formula; space group; case; functional; remark; minimum eigenvalue of ΔP_ij = P_ij(saddle) − ⟨P_ij(ground state)⟩, averaged over orientations, P being the elastic dipole tensor (positive for expansion) [eV]; middle principal value of the elastic dipole difference between the transition state and the orientational average of the ground state, positive for expansion [eV]; largest principal value of the saddle-point elastic dipole tensor relative to the orientationally averaged ground-state dipole tensor (positive for lattice expansion) [eV]
AlAs; -; diffusion of interstitial silicon, path: the lowest for long-range travel, charge +2; r2SCAN; not checked against measurements; 1.6; 4.3; 4.3
cubic BAs; -; diffusion of interstitial titanium, path: the lowest for long-range travel, charge 0; r2SCAN; "a doubtful electronic state; not checked against measurements"; -7.3; 1.5; 25.1
sinoite (Si2N2O); -; diffusion of interstitial silver, path: the lowest for long-range travel along one line, charge +1; r2SCAN; not checked against measurements; 0.9; 2.0; 9.6
rhombohedral LaAlO3; -; diffusion of interstitial lithium, path: the lowest for long-range travel, charge +1; r2SCAN; "rough, as the host's stress is far from linear; depends on the cell's size; not checked against measurements"; -7.0; -3.7; 20.8
MgO; -; diffusion of interstitial platinum, path: the lowest for long-range travel, charge +2; PBEsol; not checked against measurements; -10.5; 2.2; 5.4
wurtzite BeO; P63mc; Hf migration by the interstitial mechanism, path: the lowest for long-range travel within one plane, charge +2; HSE06; "a rival form or path lies close; not checked against measurements"; -2.4; -1.3; 20.4
GaP; -; diffusion of interstitial manganese, path: the lowest for long-range travel, charge +2; HSE06; not checked against measurements; -1.0; 3.2; 3.2
rutile SnO2; -; diffusion of interstitial zirconium, path: the lowest for long-range travel along one line, charge +4; r2SCAN; not checked against measurements; -7.8; 4.1; 4.1
alpha-quartz GeO2; P3121; diffusion of interstitial silver, path: the lowest for long-range travel along one line, charge +1; HSE06; not checked against measurements; -2.5; 0.6; 4.4
ZrSiO4; I41/amd; Ga migration by the interstitial mechanism, path: the lowest for long-range travel along one line, charge +3; r2SCAN; not checked against measurements; 0.4; 2.7; 3.3
W; -; vacancy-assisted diffusion of substitutional palladium on tungsten sites, path: the lowest for long-range travel; r2SCAN; the same calculation in PBEsol missed its lab check; -4.4; 4.0; 6.3